Simulation summary

At the r²SCAN level, Rh2HfIn [P4/mmm] shows a mean Bader atomic volume of rhodium of 19.4 Å³, a mean Bader atomic volume of hafnium of 12.6 Å³ and a mean Bader atomic volume of indium of 16.0 Å³.

According to r²SCAN, Rh9Ir2Pt [P4/mmm] has a mean Bader atomic volume of rhodium of 13.4 Å³, a mean Bader atomic volume of iridium of 15.2 Å³ and a mean Bader atomic volume of platinum of 15.9 Å³.

According to r2SCAN+U, Ba10MnRu4O20 [I4/mmm] has a mean Bader atomic volume of barium of 22.7 Å³, a mean Bader atomic volume of manganese of 7.3 Å³, a mean Bader atomic volume of ruthenium of 10.5 Å³ and a mean Bader atomic volume of oxygen of 12.9 Å³.

According to r2SCAN+rVV10, Cm4Po3S4 [C2/m] has a ⟨V_Bader⟩(Cm) of 20.6 Å³, a mean Bader atomic volume of polonium of 44.3 Å³ and a mean Bader atomic volume of sulfur of 28.0 Å³.

According to r²SCAN, Sr2Mg6Ge3 [P-62m] has a mean Bader atomic volume of strontium of 21.4 Å³, a mean Bader atomic volume of magnesium of 10.5 Å³ and a mean Bader atomic volume of germanium of 50.4 Å³.

According to r2SCAN+rVV10, SrSn2P2 [R-3m] has a mean Bader atomic volume of strontium of 19.1 Å³, a mean Bader atomic volume of tin of 24.6 Å³ and a mean Bader atomic volume of phosphorus of 30.2 Å³.

At the r²SCAN level, ordered Cu2Sn0.5Ge0.5 [Cmcm] shows a mean Bader atomic volume of copper of 12.3 Å³, a mean Bader atomic volume of tin of 21.2 Å³ and a mean Bader atomic volume of germanium of 15.9 Å³.

According to r²SCAN, Na3Li2TcO6 [C2/m] has a mean Bader atomic volume of sodium of 7.5 Å³, a mean Bader atomic volume of lithium of 3.0 Å³, a mean Bader atomic volume of technetium of 8.3 Å³ and a mean Bader atomic volume of oxygen of 14.4 Å³.

According to r²SCAN, Ni4SnSe8 [F-43m] has a mean Bader atomic volume of nickel of 11.0 Å³, a mean Bader atomic volume of tin of 22.4 Å³ and a mean Bader atomic volume of selenium of 26.5 Å³.

At the r²SCAN level, Y3HfAl8 [P3m1] shows a mean Bader atomic volume of yttrium of 16.6 Å³, a mean Bader atomic volume of hafnium of 19.6 Å³ and a mean Bader atomic volume of aluminum of 20.4 Å³.

According to r²SCAN, YRuO4 [P21/c] has a mean Bader atomic volume of yttrium of 12.2 Å³, a mean Bader atomic volume of ruthenium of 9.9 Å³ and a mean Bader atomic volume of oxygen of 12.4 Å³.

At the r²SCAN level, LiAg3Cl6 [Cmmm] shows a mean Bader atomic volume of lithium of 4.9 Å³, a mean Bader atomic volume of silver of 19.1 Å³ and a mean Bader atomic volume of chlorine of 29.6 Å³.

At the r2SCAN+rVV10 level, Ac3AlS6 [Cmc21] shows a mean Bader atomic volume of aluminum of 5.4 Å³, a mean Bader atomic volume of actinium of 24.9 Å³ and a mean Bader atomic volume of sulfur of 33.6 Å³.

At the r²SCAN level, ScPd9In2 [P4/mmm] shows a mean Bader atomic volume of scandium of 9.8 Å³, a mean Bader atomic volume of palladium of 16.8 Å³ and a mean Bader atomic volume of indium of 14.6 Å³.

According to r2SCAN+rVV10, MgAl2Te2Se2 [C2] has a mean Bader atomic volume of magnesium of 7.3 Å³, a mean Bader atomic volume of aluminum of 7.3 Å³, a mean Bader atomic volume of tellurium of 48.8 Å³ and a mean Bader atomic volume of selenium of 40.7 Å³.

At the r2SCAN+U level, Cu2FeGaO4 [P-3m1] shows a mean Bader atomic volume of copper of 14.4 Å³, a mean Bader atomic volume of iron of 7.5 Å³, a mean Bader atomic volume of gallium of 7.1 Å³ and a mean Bader atomic volume of oxygen of 11.4 Å³.

At the r2SCAN+rVV10 level, Ba4RhS [C2/m] shows a mean Bader atomic volume of barium of 47.3 Å³, a mean Bader atomic volume of rhodium of 43.2 Å³ and a mean Bader atomic volume of sulfur of 36.2 Å³.

At the r²SCAN level, La2CoCuGe4 [Amm2] shows a mean Bader atomic volume of lanthanum of 21.9 Å³, a mean Bader atomic volume of cobalt of 14.4 Å³, a mean Bader atomic volume of copper of 14.8 Å³ and a mean Bader atomic volume of germanium of 21.2 Å³.

At the r2SCAN+rVV10 level, Mg(NH3)2I2 [C2/m] shows a mean Bader atomic volume of magnesium of 6.0 Å³, a mean Bader atomic volume of nitrogen of 17.1 Å³, a mean Bader atomic volume of hydrogen of 4.1 Å³ and a mean Bader atomic volume of iodine of 50.3 Å³.

At the r²SCAN level, MgHf2ZrRh4 [R-3m] shows a mean Bader atomic volume of magnesium of 5.5 Å³, a mean Bader atomic volume of hafnium of 13.4 Å³, a mean Bader atomic volume of zirconium of 12.5 Å³ and a mean Bader atomic volume of rhodium of 22.5 Å³.

At the r²SCAN level, Pd6AuAs [C2/m] shows a mean Bader atomic volume of palladium of 15.3 Å³, a mean Bader atomic volume of gold of 18.0 Å³ and a mean Bader atomic volume of arsenic of 13.7 Å³.

At the r2SCAN+U level, MnZr(BO3)2 [R-3] shows a mean Bader atomic volume of manganese of 10.1 Å³, a mean Bader atomic volume of zirconium of 10.0 Å³, a mean Bader atomic volume of boron of 1.5 Å³ and a mean Bader atomic volume of oxygen of 13.5 Å³.

According to r²SCAN, Mg3Au4In4 [Immm] has a mean Bader atomic volume of magnesium of 6.7 Å³, a mean Bader atomic volume of gold of 29.7 Å³ and a mean Bader atomic volume of indium of 22.1 Å³.

According to r²SCAN, Mg6Ni2Ag [Immm] has a mean Bader atomic volume of magnesium of 8.0 Å³, a mean Bader atomic volume of nickel of 35.2 Å³ and a mean Bader atomic volume of silver of 43.2 Å³.